Simulation summary

At the ωB97M-V/SMD//B3LYP-D4 level, the intermediate in the aqueous cleavage of the Ga-As bond of Ga(OH)2(H2O)-AsH2 (a cluster model of GaAs) by acid hydrolysis with H3O⁺ (2 further explicit waters, etchant at 1 mol/L, hydrolysis; at this point: with the bond whole and no new group other than water on the metal) shows a Ga–As(leaving group) Wiberg bond index of 0.71, a net atomic charge of the gallium centre from intrinsic atomic orbitals of 1.21 e and a leaving As atom charge (IAO) of 0.42 e.